Simulation summary

Q: What does r²SCAN give for a neutral vacant arsenic site (5-fold site) in tetragonal Hf2GeAs3 (P-4m2, no. 115) (24-atom supercell)?
A: The average displacement of first-nearest-neighbor atoms away from the defect site is 0.086 angstrom and the displacement d_max of the most displaced host atom is 0.111 angstrom.

Q: What does r²SCAN give for carbon on the boron site in monoclinic Y2Ru2BSi2 (C2/m, no. 12) (site fraction 1/4)?
A: The DOS within ~0.4 eV of EF is 0.390 states/eV per atom.